DFT results

We ran r2SCAN meta-GGA on hexagonal HfNb$_2$WN$_4$ (11$\bar{2}$0) (P$\bar{6}$m2) (5.9 Å slab) and found that its surface formation energy is 2.26 J/m2.

When the (100) surface of BaMgAu2Ga (I-4m2) (8.9 Å film) is calculated with PET-MAD-S 1.6 (machine-learned potential), the surface formation energy is 0.83 J/m2.

We ran rVV10 on monoclinic PtTe$_5$ (100) (P2/m) (20.4 Å slab) (remark: doubtful: it includes the strain energy of another functional's geometry) and found that its surface formation energy is 0.42 J/m2.

We ran DFT (PBEsol) on monoclinic Rb$_2$HOBr (100) (P2$_1$/m) (13.1 Å slab) and found that its surface formation energy is 0.17 J/m2.

We ran DFT-LDA on the (100) surface of ZrTiCu (I4mm) (9.2 Å film) (remark: doubtful: it includes the strain energy of another functional's geometry) and found that its surface formation energy is 2.29 J/m2.

We ran HSE06 hybrid DFT on orthorhombic MnBiS$_2$Cl (010) (Pnma) (3.8 Å slab) (remark: not the ground state) and found that its surface formation energy is 0.21 J/m2.

We ran DFT (PBEsol) on L12 Fe$_3$Pt (311) (5.5 Å slab) and found that its surface formation energy is 2.60 J/m2.

We ran DFT (PBEsol) on the (100) surface of HfCu2Si2 (I4/mmm) (3.7 Å film) and found that its surface formation energy is 2.00 J/m2.

When orthorhombic ordered Cd$_{0.5}$Zn$_{0.5}$S (110) (Pmn2$_1$) (6.8 Å slab) is calculated with rev-vdW-DF2 (remark: doubtful: it includes the strain energy of another functional's geometry), the surface formation energy is 0.48 J/m2.

When orthorhombic Ru$_3$Ga$_2$Al (010) (Cmmm) (6.3 Å slab) is calculated with TM (remark: doubtful: it includes the strain energy of another functional's geometry), the surface formation energy is 2.25 J/m2.

We ran DFT (PBEsol) on the (010) surface of Au3In2Bi (Cmcm) (11.5 Å film) and found that its surface formation energy is 0.72 J/m2.

We ran r²SCAN+rVV10 on the (100) surface of Nb2Co2In (P4/mbm) (10.5 Å film) and found that its surface formation energy is 2.58 J/m2.

When monoclinic ordered MgGe$_{0.5}$Si$_{0.5}$O$_3$ (010) (P2$_1$/c) (7.6 Å slab) is calculated with HSE06 hybrid DFT, the surface formation energy is 1.44 J/m2.

We ran DFT-LDA on monoclinic ordered In$_{0.5}$Al$_{0.5}$Se (010) (C2/c) (12.1 Å slab) (remark: doubtful: it includes the strain energy of another functional's geometry) and found that its surface formation energy is 0.27 J/m2.

We ran SevenNet-l3i5 (machine-learned potential) on the (110) surface of Hf2CuGa (Fm-3m) (4.6 Å film) and found that its surface formation energy is 1.32 J/m2.

When monoclinic Ti$_2$NbPd$_8$ (001) (C2/m) (18.0 Å slab) is calculated with r²SCAN+D3(BJ)-ATM, the surface formation energy is 2.16 J/m2.

When monoclinic AgHg$_2$InS$_4$ (010) (Cm) (10.3 Å slab) is calculated with r²SCAN+D3(BJ)+SOC (remark: doubtful: it includes the strain energy of another functional's geometry), the surface formation energy is 0.39 J/m2.

We ran optB88-vdW on hexagonal VCoSi (11$\bar{2}$0) (P6$_3$mc) (5.8 Å slab) (remark: doubtful: it includes the strain energy of another functional's geometry) and found that its surface formation energy is 2.75 J/m2.

We ran DFT-LDA on the (001) surface of Co2PdNi6 (C2/m) (7.1 Å film) (remark: doubtful: it includes the strain energy of another functional's geometry) and found that its surface formation energy is 3.57 J/m2.

We ran HSE06 hybrid DFT on the (100) surface of FeCoPt2 (I4/mmm) (3.8 Å film) (remark: doubtful: it includes the strain energy of another functional's geometry) and found that its surface formation energy is 2.27 J/m2.

We ran r²SCAN+D3(BJ)-ATM on rhombohedral ordered Sc$_{0.25}$In$_{0.5}$Al$_{0.25}$N (11$\bar{2}$0) (R3m) (6.3 Å slab) and found that its surface formation energy is 2.19 J/m2.

We ran HISS on the (100) surface of Ti2PtNi2 (P4/mbm) (10.1 Å film) (remark: doubtful: it includes the strain energy of another functional's geometry) and found that its surface formation energy is 2.56 J/m2.

When tetragonal Y$_3$ScAl$_4$ (110) (P4/mmm) (12.4 Å slab) is calculated with r²SCAN+D3(BJ)-ATM, the surface formation energy is 1.34 J/m2.

When tetragonal ScHfTaO$_6$ (100) (P4$_2$nm) (9.6 Å slab) is calculated with MACE-MPA-0 (machine-learned potential), the surface formation energy is 1.06 J/m2.

When monoclinic Sc$_6$AsS$_5$ (010) (C2/m) (16.5 Å slab) is calculated with DFT (PBEsol), the surface formation energy is 1.16 J/m2.

We ran vdW-DF on tetragonal Ba$_4$InO (001) (I4$_1$/a) (18.0 Å slab) (remark: doubtful: it includes the strain energy of another functional's geometry) and found that its surface formation energy is 0.55 J/m2.

We ran DFT (PBEsol) on monoclinic ordered Cd$_{0.75}$Zn$_{0.25}$S$_{0.75}$Te$_{0.25}$ (010) (Cm) (4.1 Å slab) and found that its surface formation energy is 0.25 J/m2.

We ran HISS on the (110) surface of ZnAl3 (P4/mmm) (6.0 Å film) (remark: doubtful: it includes the strain energy of another functional's geometry) and found that its surface formation energy is 1.09 J/m2.

We ran HSE06 hybrid DFT on the (100) surface of Cu5Al2Si (I4/mmm) (5.6 Å film) (remark: doubtful: it includes the strain energy of another functional's geometry) and found that its surface formation energy is 1.23 J/m2.

When trigonal FrRb$_2$Br$_3$ (10$\bar{1}$0) (P$\bar{3}$m1) (12.8 Å slab) is calculated with DFT (PBEsol), the surface formation energy is 0.29 J/m2.

When the (001) surface of MnGaSn (I4/mmm) (6.1 Å film) is calculated with HSE06 hybrid DFT (remark: doubtful: it includes the strain energy of another functional's geometry), the surface formation energy is 0.43 J/m2.

When rhombohedral RbNbCl$_6$ (11$\bar{2}$0) (R$\bar{3}$) (4.7 Å slab) is calculated with MS0 (remark: doubtful: it includes the strain energy of another functional's geometry), the surface formation energy is 0.04 J/m2.